{"formula": "Cs2Rh2SeS3", "sg": "Cm", "xc": "DFT (LDA)", "remark": "doubtful: it includes the strain energy of another functional's geometry", "energy of formation [eV/atom]": -0.95}